monoclinic MgLiAgO2 [C2/m, No. 12], on the lattice of KLiMgO2 by r2SCAN meta-GGA => computed bandgap 0.29 eV
triclinic ordered Cu2ZnSnSe3.5S0.5 [P1, No. 1] by HSEsol => computed bandgap 0.66 eV
trigonal LaLi3Sb2 [P-3m1, No. 164] by optB88-vdW => computed bandgap 0.18 eV
monoclinic PtSnHf2S8 [C2/m, No. 12] by HSE06 hybrid DFT => computed bandgap 1.47 eV
tetragonal NiIr3Si2 [P-4m2, No. 115] by HSEsol => computed bandgap 0.00 eV
LiPN2 [I-42d] by SCAN => computed bandgap 4.28 eV
InAl6P7 [Imm2], on the lattice of InGa6P7 by HSE06 hybrid DFT => computed bandgap 2.02 eV
SnPbGe2CSi3 [Pm] by SOGGA => computed bandgap 0.00 eV
rhombohedral HfSnO3 [R-3c, No. 167] by RS-DDH => computed bandgap 2.98 eV
rhombohedral AlY3As4 [R3m, No. 160] by r2SCAN meta-GGA => computed bandgap 1.59 eV
KMg2Cd2As3 [R-3m] by TM => computed bandgap 0.35 eV
monoclinic AlGa2AsSeS2 [Cm, No. 8] by PBE0-1/3 => computed bandgap 2.45 eV